According to r2SCAN meta-GGA, Cu₂SnTe₃ (Cc, no. 9) (-3% strain applied along the [001] axis) has a cell volume per atom of 28.4 Å³ per atom. According to DFT (PBEsol), K₂TeCl₄Br₂ (I4/mmm, no. 139) (remark: without LO-TO splitting) has a highest Γ-point phonon frequency of 278 1/cm. According to r²SCAN+SOC, CoPt₃ (Pm3̄m, no. 221) has a largest magnitude of the atomic orbital moment μ_L of 0.082 Bohr magnetons. At the DFT (PBEsol) level, CrFe5In2 (I4/mmm) shows a stiffness matrix element C13 of 136.1 GPa, a stiffness matrix element C33 of 217.2 GPa, a stiffness matrix element C44 of 97.48 GPa, a maximum local spin moment of 2.339 Bohr magnetons, a Hill-averaged Poisson ratio of 0.312 and a speed of sound (longitudinal, polycrystalline) of 4.893 km/s. At the HSE06 hybrid DFT level, MgZn₃Se₄ (P4̄3m, no. 215) (lattice parameters set to MgZn₃Po₄ values) shows a theoretical energy band gap of 1.27 eV. According to r2SCAN meta-GGA, Cu4Hf2Se5S (Pm) has a direction-averaged hole mass m_h (harmonic mean) of 0.396 m_0 and a median energy of optical excitations of 3.744 eV. At the DFT (PBEsol) level, Co₇Ag (P6̄m2, no. 187) (+2.4% strain applied along the [112̄0] axis) shows a density of electronic states g(E) within roughly 0.2 eV on either side of the Fermi level of 0.743 states/eV per atom, a spin polarization near the Fermi level of -58.85 %, a maximum local spin moment of 1.653 Bohr magnetons, an E(ε) − E(0) of 4.003 meV per atom and a uniaxial stress (tension positive) of 4.767 GPa. According to r2SCAN meta-GGA, Zr₆PdSe₂ (P6̄2m, no. 189) (5 GPa) has an a-axis length of 7.435 Å, a lattice constant c of 3.649 Å, a mass density of 7.716 g/cm^3, a mean nearest-neighbour (NN) spacing of 2.759 Å, a min. Pd–1NN distance of 2.642 Å and a maximum distance from Pd to its first-shell neighbors of 2.642 Å. At the DFT-LDA level, CoNi₄Al₅ (P3m1, no. 156) shows a net magnetic moment μ of 0.09 Bohr magnetons per atom. According to SevenNet-l3i5 (machine-learned potential), Mg₃In₂O₆ (R3m, no. 160) (remark: without LO-TO splitting) has a highest Γ-point phonon frequency of 638 1/cm. According to DFT (PBEsol), Al₇PSb₆ (I4̄m2, no. 119) ([100] axis strained by +1.5%, remaining dimensions unchanged) has a theoretical direct band gap of 0.692 eV. According to DFT-LDA, Ga₂Te₂ClBr (Cm, no. 8) (remark: doubtful) has an electron effective mass of 0.39 m_0.